At the r2SCAN meta-GGA level, a (1 1 0)-oriented GaFe5 surface (space group Cmmm, #65) (terminated by half a layer of Ga over Fe) shows a surface energy of 2.3 J/m².
According to r2SCAN+rVV10, a (0 0 1)-oriented Ba3SiO surface (space group Pnma, #62) (terminated by 2 Ba over Ba) has a bulk CBM minus lowest unoccupied surface-state energy of 0.10 eV and a direction-averaged surface stress (tensile positive) of 0.8 N/m.